compound  space group  functional  formation energy from the elements [eV atom⁻¹]
tetragonal Sr₂NbSnO₆  I4/m  HSE  -2.49
AgCuAlGaTe4  I-4  GAM  -0.11